compound & symmetry & theory & computed band gap [eV] \\
\hline
CaZn$_3$O$_4$ & Pm, No. 6 & revPBE+D3(BJ) & 1.4 \\